## Sb1 Sc5 Si2 (Fmmm, #69), neutral Sc monovacancy (4-fold site), cell size N_atoms = 32
DFT-LDA results
DOS within ~0.4 eV of E_F: 1.128 states/eV per atom

## Ag2 Sn1 Te3 (Cc, #9), neutral Ag monovacancy (site 1 of 2), pure-element reservoirs, 36-atom supercell
HSE results
remark: doubtful: it includes the strain energy of another functional's geometry
formation energy E_f: 0.72 eV

## SnGe4Se4Te (R3m), (11-20) surface, 6.0 Å film
PET-MAD-S 1.6 (machine-learned potential) results
surface energy σ: 0.40 J m-2

## Mg2 S1 Se4 Te1 Zn4 (Cm, #8)
GGA-PBEsol results
directionally averaged hole effective mass (harmonic mean): 0.323 m0
energy relative to the composition-weighted average of Mg2Zn4Se5Te and Mg2Zn4S5Te in their Cm forms: 2.288 meV/atom

## F1 Fr2 H3 Ni1 (Fmm2, #42)
r²SCAN results
remark: doubtful
directionally averaged hole effective mass (harmonic mean): 6.819 m0

## Mg3PtPd2 (P4/mmm), (101) surface, 11.5 Å film
r²SCAN results
surface energy σ: 1.56 J m-2

## Ge4 Pd5 Pt4 (101) surface (I4/m, #87), thickness t = 11.1 Å
HISS results
work function Φ: 5.06 eV

## Ga1 V2, (110) surface slab, ca. 11 Å thick
GGA-PBEsol results
cell parameter a: 4.393 Å
unit cell dimension b: 8.366 Å
mean NN distance: 2.505 Å
thickness d from the bottommost to the topmost atom: 9.249 Å